Simulation summary

DFT (PBE) predicts that a neutral In-on-Zn antisite in ZnIn₂GeO₆ (R-3, rhombohedral) (40-site supercell, all Δμ = 0 relative to the elemental phases) has a formation energy of 0.49 eV. PET-OMat-S (machine-learned potential) gives the (11-20) face of TaAl (P-6m2, hexagonal) (film thickness 7.3 Å) a surface energy per unit area of 1.90 J/m2. DFT (PBEsol) predicts that a neutral missing Pt atom (5-fold site) in YPt₂Si₂ (P4/nmm, tetragonal) (cell size N_atoms = 30) (remark: doubtful: the average over energy may be far from the value at the Fermi level itself, and can even change the other way) has a density of states within about 0.4 eV of the Fermi energy of 0.474 states/eV per atom. HSE06@PBE gives a two-dimensional crystal of BiSbTe₃ (R3m, rhombohedral) (layer count 2) a theoretical electronic band gap of 0.69 eV. r2SCAN meta-GGA predicts that Al₂B₃N₅ (R3m, rhombohedral) has an a of 2.789 Å and a unit-cell parameter c of 34.22 Å. optB88-vdW gives a Zr dopant on a Hf site in HfSiTe (P4/nmm, tetragonal) (12.5% Zr doping) a density of states within about 0.4 eV of the Fermi energy of 0.223 states/eV per atom. DFT (PBE) predicts that the (001) face of Fe₂Ni₃ (Immm, orthorhombic) (film thickness 6.3 Å) has a surface energy per unit area of 2.32 J/m2. HSE06 hybrid DFT gives a sheet of In3GaSe4 (Pm) (2 layers) a theoretical lowest direct band-gap energy E_dir of 1.894 eV.